First-principles data

orthorhombic Ga$_2$InSc$_3$N$_6$ [No. 38], neutral indium-on-scandium antisite defect (site 3 of 3), 24-atom cell, from the pure elements / MACE-MPA-0 (machine-learned potential) / energy of formation 4.32 eV
tetragonal La$_2$BaS$_4$ [No. 122], substitutional potassium on the barium site, 1 in 4 / WC (remark: doubtful) / total spin magnetic moment of the cell 0.376 μ_B / maximum atom-resolved spin moment 0.038 μ_B
ZnCdHg4Se2Te4 [C2] / PET-OMAD-S (machine-learned potential) (remark: doubtful: it relaxed to a cell whose proportions differ from the given one's by over 8%) / B$_0$ 29 GPa
monoclinic AlGaMgO$_4$ [No. 12], substitutional tin on the gallium site, 1 in 6 / r²SCAN (remark: doubtful: the moment doesn't fit the electron count, so bands are partly filled on this k-mesh) / calculated maximum bandgap in the neighbourhood of the Fermi energy 3.394 eV / calculated energy separation between the highest filled and lowest empty states 0.000 eV
tetragonal GaRh$_2$LaGe [No. 107], substitutional copper on the gallium site, 1 in 5 / BLYP / N(E) within ~0.4 eV of E$_F$ 0.544 states/eV per atom
trigonal Cs$_3$As$_2$Cl$_9$ [No. 164], substitutional barium on the cesium site (site 2 of 2), 1 in 6 / HSE06 (remark: doubtful: the result may have an error that comes from the set-up or the analysis) / avg. dopant–NN distance (12 neighbors) 3.688 Å
Co4AgSe8 [F-43m] / PET-OMat-S (machine-learned potential) (remark: without LO-TO splitting) / highest phonon wavenumber at q = 0 (without LO–TO splitting) 253 cm^-1
rhombohedral Ti$_3$VC$_3$N [No. 160], (11-20) facet, 7.5 Å film / MS-B86bl / WF 3.60 eV
Ag2InAlTe4 [I-4] / HSE06 / calculated maximum bandgap in the neighbourhood of the Fermi energy 1.556 eV / calculated energy separation between the highest filled and lowest empty states 1.556 eV
orthorhombic AuSr$_2$ [No. 58] / SevenNet-l3i5 (machine-learned potential) (remark: without LO-TO splitting) / highest phonon wavenumber at q = 0 (without LO–TO splitting) 106 cm^-1
Zr8N8TeSe3 [Imm2] / r²SCAN / formation energy -1.87 eV/atom
L12 TiIr3 [Pm-3m], Lu substituting for Ti, 1 in 8 / SG4 / N(E) within ~0.4 eV of E$_F$ 0.769 states/eV per atom
Hf3WPd4Si4 [Pm] / optB86b-vdW (remark: doubtful: it includes the strain energy of another functional's geometry) / energy of mixing ΔE$_{mix}$ (reference states: WPdSi and HfPdSi, both in space group Pnma) 3.169 meV atom⁻¹
chalcopyrite magnesium germanium arsenide / PET-OMat-S+D3(BJ) (machine-learned potential) / formation energy -0.21 eV/atom
cubic CoIrGe$_2$ [No. 225], (110) facet, 6.3 Å film / HSE06 / WF 4.67 eV
tetragonal In$_2$BaSb [No. 99] / r²SCAN / N(E) within ~0.4 eV of E$_F$ 0.256 states/eV per atom
LaIr3Zn2 [P6/mmm], neutral B interstitial, 36-atom cell, from the pure elements / r²SCAN / energy of formation 0.08 eV
VHf$_4$C$_5$, (001)-oriented film, about 11 Å thick ({100} on the underlying cubic axes), with Si for the outermost C / PBEsol / avg. NN distance r$_{NN}$ 2.259 Å / z$_{max}$ − z$_{min}$ of the atomic positions 11.61 Å / nearest-neighbour distance from a substitution site to the rest of the slab 2.678 Å
tetragonal BiSc$_4$TeSe$_2$ [No. 119] / PET-OMat-S (machine-learned potential) / average volume per atom 23.7 Å^3/atom
trigonal Mg$_4$Ra$_4$Sb$_3$PH$_4$ [No. 156] / r²SCAN / formation energy -0.85 eV/atom
orthorhombic ordered Hf$_{0.5}$Zr$_{0.5}$MoSi [No. 31] / PBEsol / average volume per atom 16.3 Å^3/atom
trigonal ordered Ga$_{3.5}$Al$_{0.5}$N$_3$P [No. 156], neutral vacancy on the phosphorus sublattice (next to 4 Ga), 48-atom cell / SG4 / N(E) within ~0.4 eV of E$_F$ 0.088 states/eV per atom
trigonal Al$_9$Pd$_{13}$ [No. 164] / r²SCAN / cell length a 8.361 Å / c lattice constant 5.401 Å
rhombohedral La$_2$PTe [No. 160], neutral tellurium self-interstitial, 28-atom cell / PBEsol / N(E) within ~0.4 eV of E$_F$ 0.436 states/eV per atom
monoclinic GaZnAu$_6$ [No. 12] / HSEsol (remark: doubtful) / N(E) within ~0.4 eV of E$_F$ 0.213 states/eV per atom
rhombohedral SnPbSSe [No. 166], substitutional aluminum on the tin site, 1 in 8 / r²SCAN / calculated maximum bandgap in the neighbourhood of the Fermi energy 0.321 eV / calculated energy separation between the highest filled and lowest empty states 0.000 eV
hexagonal AlYCO [No. 186], (11-20) facet, 6.9 Å film / PBEsol / VBM depth below vacuum 3.58 eV
Mg5Ni3O8 [R-3m], neutral Mg vacancy (site 1 of 3), 32-atom cell / TASK / total spin magnetic moment of the cell 12 μ_B / maximum atom-resolved spin moment 1.804 μ_B
rhombohedral Sn$_2$AuNi$_2$Sb$_2$ [No. 166], (10-11) facet, 11.0 Å film / r²SCAN / N(E) within ~0.2 eV of E$_F$ 0.504 states/eV per atom
Fe1 Ni1 O4 Sn1 [Imma] / PBEsol / N(E) within ~0.4 eV of E$_F$ 0.602 states/eV per atom / spin polarisation near the Fermi level -37.27 % / maximum atom-resolved spin moment 3.272 μ_B
Ge2SbTeSe2 [Pm] / r²SCAN (remark: doubtful: it includes the strain energy of another functional's geometry) / formation energy -0.07 eV/atom
Ca2Ir4ZnP3 [P-4m2], neutral Ir vacancy (site 2 of 3), 30-atom cell / r²SCAN / average outward displacement of the defect's nearest neighbors -0.020 Å / maximum atomic displacement in the host lattice 0.102 Å